Calculated properties

Within r2SCAN, InLu3C in P6_3/mmc is found to have a formation energy of -0.6 eV per atom.
Within r2SCAN, TaMg3O5 in P3 is found to have a formation energy of -2.9 eV per atom.
NiTi2Ge2 in I-42d was studied in r2SCAN, where its formation energy equals -0.5 eV per atom.
Within r2SCAN+rVV10, CdLi2GeSe4 in Pmn2_1 is found to have a formation energy of -0.9 eV per atom.
Within r2SCAN, Sn3UPm in P4/mmm is found to have a formation energy of -0.4 eV per atom.
Within r2SCAN+U, IrTiMnO6 in Pmn2_1 is found to have a formation energy of -2.0 eV per atom.
GaAu3BaS4 in Pc was studied in r2SCAN, where its formation energy equals -0.9 eV per atom.
CuLa3O5 in Fmm2 (NM calculation) was studied in r2SCAN, where its formation energy equals -3.1 eV per atom.